| Crystal | Space group | Method | Remark | Result |
|---|---|---|---|---|
| rhombohedral CoIrF6 | R-3 | r2SCAN+U | - | G-modulus 25.7 GPa; Young's modulus (Y) 62.9 GPa; Poisson's ratio σ 0.22; D_calc 6.09 g cm⁻³; modulus of hydrostatic compression 35.4 GPa; universal anisotropic index 3.1 |
| tetragonal Sc4MnZn3 | P4/mmm | r²SCAN | - | bulk modulus 77 GPa |
| orthorhombic CsCuRhF6 | Imma | r²SCAN | - | 44 component of the elastic stiffness tensor in Voigt notation 1.7 GPa; 55 component of the elastic stiffness tensor in Voigt notation 29.8 GPa; 66 component of the elastic stiffness tensor in Voigt notation 17.8 GPa |
| orthorhombic Rh6Zn5Al | Cmmm | r²SCAN | - | nearest-neighbour Rh–Al distance 2.56 Å; nearest-neighbour Rh–Zn distance 2.57 Å |
| tetragonal YSc2Sb3 | I4/mmm | r2SCAN+rVV10 | metallic, and in good metals electrons carry most of the heat | B/G 1.69; longitudinal sound velocity 4.68 km/s; transverse elastic wave velocity v_t 2.69 km/s; average sound speed v_avg 2.99 km/s; Debye temperature 298 K; glass limit of κ_lat 0.63 W/(m K) |
| tetragonal Ni3Ge | I4/mmm | r²SCAN | - | real part of the dielectric function at 633 nm -9.1; Im(ε) at 633 nm 17 |
| orthorhombic K2TiSeS2 | Cmcm | r2SCAN+rVV10 | - | absolute value of the nuclear quadrupole coupling constant of titanium 13.0 MHz; position of the highest-frequency peak in the titanium NQR spectrum 2.63 MHz; EFG V_zz (Se) 1.21 ×10²¹ V/m²; asymmetry parameter of the electric field gradient at Se 0.91; EFG V_zz (S) -1.91 ×10²¹ V/m²; asymmetry parameter of the electric field gradient at S 0.81 |
| hexagonal Ti6CP2 | P-62m | r²SCAN | - | nearest-neighbour Ti–C distance 2.27 Å; nearest-neighbour Ti–P distance 2.53 Å |
| orthorhombic V2RuRh | Amm2 | r²SCAN | - | worst-axis resistivity scaling figure of merit ρ_0 × λ 19.1 ×10⁻¹⁶ Ω m²; degree of spin polarization of the current 1 % |
| orthorhombic BaSrPdAu | Amm2 | r²SCAN | - | bulk modulus 38 GPa |
| cubic Laves phase HoIr2 | - | r²SCAN | - | N(E_F) with SOC 0.64 per eV per atom |
| monoclinic Rb2CaCe2Se6 | C2/m | r2SCAN+rVV10 | - | E(VB) − E(VB−1) 0.00 eV |